DFT results

When La2CoO4 [I4/mmm] (biaxially strained by -1% in the (001) plane) is calculated with SevenNet-l3i5 (machine-learned potential), the energy relative to the unstrained cell is 1.431 meV/atom and the mean in-plane stress, positive in tension is -1.656 GPa.